## monoclinic Cr3AgO6 (space group #12)
PBE+U results
ΔHf: -1.80 eV per atom